crystal; space group; system; method; remark; result; experimental value
Cu5Mg; R32; -; AM05; -; calculated band gap 0.00 eV; -
Sn2C9Si; P3m1, No. 156; -; PBEsol; -; heat of formation 1.04 eV atom⁻¹; -
K2PbGeBr6; R3; at 6 GPa; r²SCAN; without LO-TO splitting; top zone-centre optical mode 206 1/cm; -
CaCdCu; P4/nmm, No. 129; -; PBEsol; -; electrical resistivity at 300 K 10.0 μΩ cm; -
AgSCO3F3; R-3, No. 148; -; SevenNet-0+D3(BJ) (machine-learned potential); -; heat of formation -1.23 eV atom⁻¹; -
Mo2WB2; P4/mbm, No. 127; -; PET-MAD-S 1.6 (machine-learned potential); -; bulk modulus B0 250 GPa; -
NbV2Au9; P-3m1; -; HSE06; -; calculated band gap 0.00 eV; -
Cs3RbAu2P2; Pm, No. 6; -1.5% (001) biaxial strain; r2SCAN0; -; calculated band gap 2.08 eV; -
Mg2Zn2S3O; Cm, No. 8; -; r²SCAN; -; calculated band gap 1.93 eV; -
Pd6InSn; Fm-3m; -; PBEsol; -; electrical resistivity at 300 K 21.4 μΩ cm; -
CaGa3; Pm-3m, No. 221; -; PBEsol; without LO-TO splitting; top zone-centre optical mode 233 1/cm; -
CuAu2BiIn; P3m1, No. 156; -; BEEF-vdW; -; heat of formation 0.02 eV atom⁻¹; -
CrB-type scandium monosilicide; -; -; r²SCAN; -; "density of states within about 0.2 eV of the Fermi energy 0.483 states/eV per atom; average vF 4.621 10⁵ m/s"; -
NaGaO2; I-42d; -1% biaxial strain in the (100) plane; r²SCAN; -; "c-axis lattice parameter 7.591 angstrom; density ρ 4.088 g/cm3; average nearest-neighbor distance 1.962 angstrom; distance from gallium to the closest atom in its first coordination shell 1.844 angstrom; first-shell Ga bond distance (max.) 1.848 angstrom; strain along the (100) plane normal 0.734 %"; unstrained NaGaO2 (β-NaFeO2 type, Pna21): density = 3.91 g/cm³
Zn2GeS4; I-42m, No. 121; -; PBEsol; -; atomic volume 20.7 Å³ per atom; -
Ag2Au2SnPbO4; C2, No. 5; -1% (001) biaxial strain; PBEsol; without LO-TO splitting; top zone-centre optical mode 536 1/cm; -
YZrSn; P4/nmm, No. 129; -; r²SCAN; -; heat of formation -0.72 eV atom⁻¹; -
Li7TaO6; R3, No. 146; uniaxial [0001] strain of +1.2%; GW (G0W0@PBE); -; calculated Eg (direct) 6.956 eV; -
HfTe4; P4/mcc; -; LAK; -; density of states within about 0.2 eV of the Fermi energy 0.140 states/eV per atom; -
LiCuSc2Se4; I-42m, No. 121; sheared by +5.4% between the [100] and [001] axes; r2SCAN+D3(BJ)-ATM; -; static dielectric constant κ 9.0; -
Se2O; C2; -; r2SCAN+D3(BJ); doubtful: it relaxed to a cell whose proportions differ from the given one's by over 8%; lowest optical-branch frequency at the BZ center (negative for an imaginary mode) 126.4 1/cm; -
Ta2NbRuN4; Pmm2; -; PET-OMat-S (machine-learned potential); -; atomic volume 10.8 Å³ per atom; -
Cd2PtAg; P4/mmm, No. 123; -; LAK; doubtful: it includes the strain energy of another functional's geometry; heat of formation -0.16 eV atom⁻¹; -
Pd3Si2; P-3m1, No. 164; -; r²SCAN; -; heat of formation -0.46 eV atom⁻¹; -